Calculated properties

Within revPBE, a sheet of Hf3VSe8 (-1.6% biaxial strain in its plane) (remark: doubtful) is found to have a computed Eg of 0.00 eV.